With DFT (PBE), we obtain for the (001) facet of GaCl2 [#52] (9.5 Å film) an electron affinity of 3.11 eV.